hafnia, Mg interstitial migration, monoclinic, charge state +2
functional: RPA+ on HSE06's orbitals
remark: this method missed its lab check
(-1 0 2) in-plane migration barrier: 2.92 eV

SiC (P63mc), H migration by the interstitial mechanism, 4H, charge +1
functional: HSE
energy barrier for migration within the (0 0 1) plane: 0.56 eV

zirconium silicate (I4_1/amd), diffusion of O-site S via O vacancies, zircon-type, charge state +2
functional: HSE
3D migration barrier: 2.46 eV

BN, O migration by the vacancy mechanism, hexagonal, on N's site, paired with a vacancy of N, charge +2
functional: RPA+ on r2SCAN's orbitals
remark: The guest and the vacancy have formal charges of one sign, so they may repel, and be kept together only by the definition; At the highest saddle the closed shell isn't the lowest electronic state; this method missed its lab check
(0 0 1) in-plane migration barrier: 6.04 eV

boron arsenide (F-43m), Ga interstitial migration, zinc-blende, charge state +1
functional: r²SCAN
remark: r2SCAN's barrier changed by -0.38 eV from the smaller supercell to the larger, so it may not be converged in the cell's size; In r2SCAN a form with the displaced host atom further from the guest, or the host further rearranged, lies up to 0.8 eV below the lowest compact form; The lowest form's or the saddle's largest moves, in the smaller cell and then in HSE06, add up to over 0.8 Å, so HSE06's value is less sure
3D migration barrier: 1.07 eV

Al2O3 (C2/m), C migration by the interstitial mechanism, θ-phase, charge -2
functional: HSE
E_m along [0 1 0]: 1.46 eV

carbon (Fd-3m), N interstitial migration, diamond-cubic, charge state 0, unpaired electrons: 1
functional: HSE
3D migration barrier: 1.93 eV

indium(III) oxide, V_O migration, bixbyite, charge state +2
functional: RPA+ on HSE06's orbitals
remark: not checked against measurements
migration barrier for the second-shortest hop (2.83 Å): 1.21 eV